{"compound": "In4Ga2AlP7", "space_group": "R3m", "system": "+1% uniaxial strain along [1-100]", "method": "DFT-r2SCAN", "hole mass (harmonic mean over directions) [m_e]": 0.229, "energy relative to the unstrained cell [meV/atom]": 0.747, "uniaxial stress, positive in tension [GPa]": 1.067}
{"compound": "ordered Hf₀.₂Zr₀.₈N", "space_group": "I4/mmm", "system": "ε_biax = +1.5% in the (110) plane", "method": "DFT-PBEsol", "volume [Å³/atom]": 12.0}
{"compound": "Pb₅S₂Se₂Te", "space_group": "C2/m", "method": "PET-MAD-S 1.6 (machine-learned potential)", "formation energy [eV/atom]": -0.64}
{"compound": "Co₃CuAl₃", "space_group": "R3m", "method": "HSEsol", "computed band gap [eV]": 0.00}
{"compound": "RbUO₃Cl", "space_group": "P2₁/m", "system": "under uniaxial strain of +3% in the [100] direction", "method": "DFT-HSE06", "computed smallest direct gap [eV]": 3.835}
{"compound": "HfWO₄", "space_group": "P4/nmm", "system": "ε_biax = +1% in the (001) plane", "method": "DFT-r2SCAN", "strain normal to the (001) plane [%]": -0.485}
{"compound": "C₁₄H₁₄Cl₂N₂OZn", "space_group": "P1̄", "system": "under 3 GPa", "method": "rVV10", "remark": "doubtful: the cell isn't fully relaxed", "hole mass (harmonic mean over directions) [m_e]": 1.972}
{"compound": "LaFeCN", "space_group": "P4/nmm", "method": "BLYP", "density of states within about 0.2 eV of the Fermi level [states/eV per atom]": 0.386}